Crystal, Space group, Functional, Total magnetic moment per atom [μB/atom]
CuKCl2F, I4/mcm, r2SCAN+U, 0.0